Calculated properties

* the reaction CH3CH2CH2* → CH3CHCH2* + H* on Rh(211): rev-vdW-DF2 (remark: this method missed its lab check) forward activation barrier from the adsorbed reactant 0.10 eV
* decomposition of surface-bound OBO to surface-bound BO and oxygen adatom on Mo(110): rev-vdW-DF2 (remark: this method missed its lab check) forward activation barrier from the adsorbed reactant 0.56 eV
* decomposition of surface-bound CHCCHCCCH to surface-bound CHCCCHCC and hydrogen adatom on Ru(10-11): optB88-vdW//rev-vdW-DF2 (remark: the same calculation in rev-vdW-DF2 missed its lab check) forward activation barrier from the adsorbed reactant 0.86 eV
* Al(C2H5)2Cl* dissociation into Al(C2H5)Cl* and C2H5* on the Al-terminated θ-CuAl2(001) surface: optB88-vdW//rev-vdW-DF2 (remark: the same calculation in rev-vdW-DF2 missed its lab check) forward activation barrier from the adsorbed reactant 0.40 eV, saddle-point energy with respect to the gaseous reactant -1.18 eV
* dissociation of adsorbed CH2CH into adsorbed CH2C and H on the Al/Co-terminated CoAl(110) surface: rev-vdW-DF2 (remark: this method missed its lab check) forward activation barrier from the adsorbed reactant 0.37 eV
* decomposition of surface-bound CH2CHC(O)CHCCC to surface-bound CH2CC(O)CHCCC and hydrogen adatom on Ir(211): RPBE//rev-vdW-DF2 (remark: the barrier may be far too high, as the path may not begin at the reactant's lowest pose) forward activation barrier from the adsorbed reactant 0.58 eV